DFT results

Task: estimate the r2SCAN molecular dynamics result for the recoil ejection of CuCl from the surface of Cu(100), with half a layer of Cl in fourfold hollows (c(2×2)) (kick along the outward normal to the group CuCl as a whole with ligands that it shared with its neighbours, which has 8 Cu-Cu, 1 Cu-Cl and 3 Cl-Cu bonds to the surface and whose Cu lies 1.66 Å below the highest atom, 1.01 nm² cell at 0 K, one trajectory after a recoil of 6.222 eV).
Answer: force on the CuCl group directed back towards the surface at 15.7 fs 2.22 eV/Å, force on the CuCl group directed back towards the surface at 32.33 fs 1.92 eV/Å, force on the CuCl group directed back towards the surface at 49.31 fs 0.87 eV/Å, force on the CuCl group directed back towards the surface at 70.59 fs 0.73 eV/Å, force on the CuCl group directed back towards the surface at 88.41 fs 0.83 eV/Å and force on the CuCl group directed back towards the surface at 111.53 fs 0.83 eV/Å